Simulation summary

ZrNb2ReS8 [P3m1], (0001) plane strained biaxially by +1.6%; rVV10 (remark: doubtful); net magnetic moment μ 0.09 μB/atom
YCo2P2 [I4/mmm], (100) biaxial strain, ε_∥ = -2.4%, ε_⊥ = 0; HSE06 hybrid DFT; net magnetic moment μ 0.35 μB/atom
TiZr2MoN4 [P3m1]; vdW-DF-cx; net magnetic moment μ 0.02 μB/atom
Mg3Mn3Se4Te2 [P3m1], keeping the Mg3Zn3Se4Te2 lattice; r2SCAN meta-GGA; net magnetic moment μ 1.25 μB/atom